DFT results

single Cu adatom on Cu(110) at −3% biaxial strain
functional: transition-state theory on RPBE with r²SCAN+rVV10's prefactor
remark: not checked against measurements
Γ_hop per path in the second easiest direction at 25 °C: 0.00073 s⁻¹
Γ_hop per path in the second easiest direction at 100 °C: 1.1 s⁻¹
Γ_hop per path in the second easiest direction at 250 °C: 4400 s⁻¹
Γ_hop per path in the second easiest direction at 400 °C: 440000 s⁻¹

ZrF4(s) (space group C2/c), etch reaction ZrF4(s) + Hacac(g) → ZrF3(acac)(g) + HF(g)
functional: r²SCAN+rVV10
ΔE_rxn per atom removed (overall reaction): 2.36 eV

low quartz (SiO2), sulfur-on-oxygen substitution paired with a sulfur-on-oxygen substitution, charge +2, atom: O with 2 Si at 1.58 to 1.64 Å, 3.1 Å from the defect
functional: HSE06 ΔSCF on r²SCAN geometries
remark: such values missed their lab check
O 1s XPS chemical shift relative to the defect-free host: 2.06 eV

C2H5 on Mo(110), 1.12 nm² cell
functional: optB88-vdW//rev-vdW-DF2
remark: a forced packing, past saturation
ΔE_f per adsorbate at 9.8 nm^-2 vs. CH4(g) and H2(g), mean: 1.66 eV

polar orthorhombic (Pca21) HfO2, (111) film at 0% biaxial strain, uniform polarization reversal through the tetragonal structure
functional: r²SCAN+rVV10
remark: this method missed its lab check; real films switch at far lower fields
ideal coercive field from the steepest point of the switching energy profile, forward: 20.2 MV/cm
intrinsic coercive field from the maximum slope of the switching path, backward: 20.1 MV/cm

gas-phase reaction Si(NMe2)(OMe)3 → SiH(OMe)3 + MeN=CH2
functional: ωB97M-V//PBE0-D3(BJ)
remark: not checked against measurements
reaction enthalpy ΔH_r at T = 298 K: 170.0 kJ mol⁻¹
Δ_rG (298 K, 1 bar): 117 kJ mol⁻¹
Δ_rG (500 K, 1 bar): 80 kJ mol⁻¹
Δ_rG (700 K, 1 bar): 44 kJ mol⁻¹

amorphous Ga-Zn oxide (Ga:Zn = 1:2), O atom (bonded to 1 Ga and 2 Zn; 3.36 Å from the defect) at an O vacancy (charge +2; the missing O was bonded to 1 Ga and 2 Zn; nearest metals Zn at 2.5 Å, Zn at 2.5 Å, Ga at 2.9 Å, Ga at 3.1 Å and Ga at 3.4 Å)
functional: HSE06 on r²SCAN geometries
remark: such values missed their lab check; a learned potential made the glass; includes a lasting rearrangement of the glass
¹⁷O quadrupolar coupling constant C_Q: 5.30 MHz

glassy Ga2O3, O atom (bonded to 3 Ga; 3.73 Å from the defect) at interstitial H (charge +1; as a hydroxyl; nearest metals Ga at 2.3 Å, Ga at 2.4 Å, Ga at 2.4 Å, Ga at 2.8 Å and Ga at 3.0 Å)
functional: HSE06 on r²SCAN geometries
remark: such values missed their lab check; a learned potential made the glass
¹⁷O quadrupolar coupling constant C_Q: 4.10 MHz